Calculated properties

| formula | symmetry | case | functional | density of states N(E) averaged over approximately E_F ± 0.2 eV [states/eV per atom] | strain-induced change in total energy [meV/atom] | ⟨σ_∥⟩ (tension positive) [GPa] |
|---|---|---|---|---|---|---|
| Zr5Te4 | I4/m | -4.5% biaxial strain in the (001) plane | DFT-r2SCAN | 0.551 | 47.62 | -6.809 |